{"compound": "Gd3Ca4At17", "space_group": "P1", "method": "r2SCAN", "theoretical E_g^dir [eV]": 1.53}